{"formula": "HgAg₂GeTe₃S", "sg": "Cm", "xc": "MACE-MPA-0 (machine-learned potential)", "volume per atom [Å3/atom]": 31}
{"formula": "AlMnW", "sg": "I4mm", "case": "at the lattice parameters of CrMnAl", "xc": "HSE06", "theoretical band gap [eV]": 0.0}
{"formula": "YTi2TaO8", "sg": "I-4m2", "xc": "r2SCAN", "lowest zone-center optical phonon frequency (negative if imaginary) [1/cm]": 105.2, "mean phonon thermal conductivity κ_ph at a temperature of 300 K [W m⁻¹ K⁻¹]": 3.210, "in-plane (⊥ c) lattice thermal conductivity at 300 K [W m⁻¹ K⁻¹]": 3.082, "κ_ph ∥ c at 300 K [W m⁻¹ K⁻¹]": 3.467, "direction-averaged lattice contribution to the thermal conductivity at 300 K with every element isotopically pure [W m⁻¹ K⁻¹]": 3.212}
{"formula": "AgSr₂LiO₄", "sg": "P4/mmm", "xc": "PBEsol", "remark": "doubtful", "average high-frequency dielectric constant": 4.826, "long-wavelength refractive index n_∞ averaged over polarisation directions": 2.197}
{"formula": "Mn2Bi", "sg": "P4/nmm", "xc": "SevenNet-l3i5 (machine-learned potential)", "remark": "not the ground state", "Voigt–Reuss–Hill shear modulus [GPa]": 36.47, "VRH-averaged elastic modulus E [GPa]": 82.29, "C11 [GPa]": 93.17, "C12 [GPa]": 25.78, "C13 [GPa]": 11.07, "C33 [GPa]": 61.03}
{"formula": "Au₅Pt", "sg": "Cmmm", "xc": "AM05", "D(E) averaged from about 0.2 eV below to about 0.2 eV above E_F [states/eV per atom]": 0.331}
{"formula": "In₂BNAs₂", "sg": "Cm", "case": "at the lattice parameters of In₂BNP₂", "xc": "r2SCAN", "remark": "without LO-TO splitting", "highest phonon wavenumber at q = 0 (without LO–TO splitting) [1/cm]": 1005}
{"formula": "GaZn₂Cd", "sg": "P4/mmm", "xc": "PBEsol", "formation energy [eV per atom]": 0.1}
{"formula": "Sc₃CdC", "sg": "Pm3̄m", "xc": "MACE-MPA-0 (machine-learned potential)", "volume per atom [Å3/atom]": 19}
{"formula": "pyrite-type SiAs₂", "sg": "Pa3̄", "xc": "PBEsol", "D(E) averaged from about 0.4 eV below to about 0.4 eV above E_F [states/eV per atom]": 0.196}
{"formula": "In₆TeS₅", "sg": "Cm", "xc": "r²SCAN+D3(BJ)", "m_e* [m0]": 0.17}
{"formula": "B3Al2N3P2", "sg": "R3m", "xc": "TASK", "D(E) averaged from about 0.2 eV below to about 0.2 eV above E_F [states/eV per atom]": 0.130}
{"formula": "majindeite (Mo₃Mg₂O₈)", "xc": "PBEsol", "remark": "doubtful: the cells may differ in a second way, such as a distortion that only some of them made, so their differences needn't come from the stated change; without LO-TO splitting", "highest phonon wavenumber at q = 0 (without LO–TO splitting) [1/cm]": 843}
{"formula": "AuInI₂", "sg": "C2/m", "xc": "r2SCAN", "remark": "without LO-TO splitting", "highest phonon wavenumber at q = 0 (without LO–TO splitting) [1/cm]": 190}
{"formula": "Al₂GaIn₅O₁₂", "sg": "P1", "case": "+3% (100) biaxial strain, out-of-plane dimension fixed", "xc": "r2SCAN", "total (electronic + ionic) dielectric constant": 14}
{"formula": "Sc₃GeSe₂", "sg": "Immm", "xc": "LDA", "bulk modulus [GPa]": 93}